Computed values

Task: estimate the DD-PBE0 on HSE06 geometries result for a substitutional Cr impurity at the Ti site (Cr_Ti) in tetragonal TiSrO3 (charge -1, spin 3/2, about C1 symmetry, nucleus: O with 1 Ti at 1.90 Å, 1 Cr at 1.97 Å and 3 Sr at 2.65 to 2.75 Å, 1.97 Å from the atom with the most spin, mean of 3 alike) (remark: some of the distortion may be the host's own; its structure isn't quite that of the measured centre).
Answer: isotropic ¹⁷O HFCC 2.77 MHz, electron–nuclear dipolar coupling constant T for ¹⁷O (A∥ = A_iso + 2T) 1.07 MHz, oxygen-17 quadrupole coupling constant (QCC) -2.08 MHz and local spin population from Voronoi analysis 0.025 electrons

Task: estimate the HSE06 hybrid DFT result for a substitutional Cr impurity at the Hf site (Cr_Hf) in ordered Hf0.5Zr0.5O2 in Pc (polar orthorhombic phase, Hf and Zr in alternate (001) planes, charge +1, spin 1/2, about C1 symmetry, nucleus: O with 2 Zr at 2.12 to 2.39 Å, 1 Cr at 2.13 Å and 1 Hf at 2.26 Å, 2.13 Å from the atom with the most spin) (remark: may be spin-contaminated).
Answer: isotropic ¹⁷O HFCC 2.39 MHz, electron–nuclear dipolar coupling constant T for ¹⁷O (A∥ = A_iso + 2T) 2.74 MHz, oxygen-17 quadrupole coupling constant (QCC) -2.46 MHz, asymmetry parameter η 0.47, local spin population from Voronoi analysis -0.002 electrons and Np↑ − Np↓ in the atom's PAW sphere -0.007 electrons

Task: estimate the HSE06 hybrid DFT result for a N–Na defect pair (N_O–Na_Zn) in B4 ZnO (charge +2, spin 1, about C1 symmetry, nucleus: O with 4 Zn at 1.92 to 1.98 Å, 2.96 Å from the atom with the most spin).
Answer: isotropic ¹⁷O HFCC -3.13 MHz, electron–nuclear dipolar coupling constant T for ¹⁷O (A∥ = A_iso + 2T) -1.52 MHz, oxygen-17 quadrupole coupling constant (QCC) -0.81 MHz, asymmetry parameter η 0.85, local spin population from Voronoi analysis 0.016 electrons and site-projected net spin of s character (PAW sphere) 0.001 electrons

Q: What does r2SCAN on HSE06 geometries give for a Ge–Hf defect pair (Ge_Zr–Hf_Zr) in baddeleyite (ZrO2) (charge +1, spin 1/2, about C1 symmetry, nucleus: O with 3 Zr at 2.15 to 2.27 Å and 1 Hf at 2.26 Å, 2.52 Å from the atom with the most spin) (remark: in a test radical the isotropic part was over 25% off the all-electron value)?
A: The isotropic ¹⁷O HFCC is -6.40 MHz and the electron–nuclear dipolar coupling constant T for ¹⁷O (A∥ = A_iso + 2T) is -4.71 MHz.

Q: What does PBEsol on HSE06 geometries give for a substitutional Ru impurity at the Al site (Ru_Al) in alpha-Al2O3 (charge 0, spin 1/2, about C3 symmetry, nucleus: O with 3 Al at 1.85 to 2.02 Å and 1 Ru at 2.03 Å, 2.03 Å from the atom with the most spin, mean of 3 alike)?
A: The isotropic ¹⁷O HFCC is -1.09 MHz, the electron–nuclear dipolar coupling constant T for ¹⁷O (A∥ = A_iso + 2T) is -4.36 MHz, the oxygen-17 quadrupole coupling constant (QCC) is 2.86 MHz and the local spin population from Voronoi analysis is 0.026 electrons.

Task: estimate the PBEsol on HSE06 geometries result for Sn on Hf's site next to Zr on Hf's site in monoclinic HfO2 in P21/c (charge -1, spin 1/2, about C1 symmetry, nucleus: O with 2 Hf at 2.01 to 2.10 Å and 1 Sn at 2.07 Å, 2.07 Å from the atom with the most spin) (remark: this charge is never the stable one).
Answer: isotropic ¹⁷O HFCC -57.3 MHz, electron–nuclear dipolar coupling constant T for ¹⁷O (A∥ = A_iso + 2T) -9.23 MHz, oxygen-17 quadrupole coupling constant (QCC) -2.01 MHz and local spin population from Voronoi analysis 0.063 electrons

Q: What does DD-PBE0 on HSE06 geometries give for a Na–Ti defect pair (Na_Mg–Ti_Mg) in B1 MgO (charge -1, spin 1, about C2v symmetry, nucleus: O with 4 Mg at 2.01 to 2.10 Å, 1 Ti at 2.13 Å and 1 Na at 2.23 Å, 2.13 Å from the atom with the most spin, mean of 2 alike)?
A: The isotropic ¹⁷O HFCC is 1.49 MHz, the electron–nuclear dipolar coupling constant T for ¹⁷O (A∥ = A_iso + 2T) is -2.02 MHz, the oxygen-17 quadrupole coupling constant (QCC) is 0.79 MHz and the local spin population from Voronoi analysis is 0.032 electrons.

Task: estimate the r2SCAN on HSE06 geometries result for an Al–Si defect pair (Al_Ge–Si_Ge) in rutile GeO2 (charge 0, spin 1/2, about Cs symmetry, nucleus: O with 1 Si at 1.94 Å, 1 Al at 2.01 Å and 1 Ge at 2.02 Å, with the most spin) (remark: in a test radical the isotropic part was over 25% off the all-electron value).
Answer: isotropic ¹⁷O HFCC -66.2 MHz and electron–nuclear dipolar coupling constant T for ¹⁷O (A∥ = A_iso + 2T) -82.1 MHz